First-principles data

DFT (r2SCAN) gives Ga3MgRh4 in Cmmm, #65 an enthalpy of formation of -0.78 eV/atom.
DFT (PBEsol) predicts that Li2PtSr in Cmcm, #63 has an enthalpy of formation of -0.42 eV/atom.